Calculated properties

formula, case, method, remark, result
α-cristobalite SiO2(101) slab terminated by 2.4 Me3SiO and 2.4 OH groups per nm² of surface, "C atom (in a molecule with no bond to the surface; bonded to 2 H, N and C; one of 8 alike) of intact adsorbed Hf(NEt2)4, coverage 0.61 per nm²", r2SCAN+rVV10, one of several forms of this termination, "C-H bond length (min) 1.10 Å; longest C–H bond length 1.11 Å; d(C–N) 1.45 Å; length of the C–C bond 1.52 Å; height along the surface normal, measured from the adsorbate-free slab's topmost heavy atom 1.8 Å"
wurtzite ZnO(10-10) hydroxylated to 3.0 terminal and 3.0 bridging OH plus 3.0 adsorbed H2O per nm², "C atom (in C6H18HfN3; bonded to 3 H and N; one of 6 alike) of the adsorbed product of the step O-H* + Hf(NMe2)4 → O-Hf(NMe2)3* + HNMe2, coverage 0.75 per nm²", r2SCAN+rVV10, the product may have lower forms, "C-H bond length (min) 1.09 Å; longest C–H bond length 1.10 Å; d(C–N) 1.45 Å; height along the surface normal, measured from the adsorbate-free slab's topmost heavy atom 2.2 Å"